Within DFT-r2SCAN, the N_i–N_i complex in wurtzite AlN (#186) (charge -2, atom: N with 4 Al at 1.81 to 2.15 Å, 2.4 Å from the defect) is found to have a ground-state Bader charge of N of -2.35 e and a Δq_Bader(N) relative to the pristine bulk of 0.05 e.
Pt on Si's site in β-Si3N4 (P63/m) (charge 0, atom: N with 3 Si at 1.78 to 1.81 Å and 1 Pt at 2.45 Å, 2.5 Å from the defect) was studied in DFT-r2SCAN, where its ground-state Bader charge of N equals -2.16 e and its Δq_Bader(N) relative to the pristine bulk equals 0.15 e.